With PBE, we obtain for WN₂ [Fd3̄m] (+4.5% uniaxial strain along [001], other dimensions held) an avg. NN distance rNN of 1.885 Å, a shortest W–neighbor distance in the first coordination shell of 1.885 Å and a longest center-to-vertex distance in the W coordination polyhedron of 1.885 Å.

With PBE+D3(BJ), we obtain for CdBr₂ [R3̄m] (on the lattice of CdCl2) an avg. NN distance rNN of 2.735 Å and a mean Br-site bond distance (CN = 3) of 2.735 Å.